Computed values

iridium dioxide [P4₂/mnm], under +2.25% shear between [110] and [001]; v2-sregTM; density of states within about 0.2 eV of the Fermi level 0.487 states/eV per atom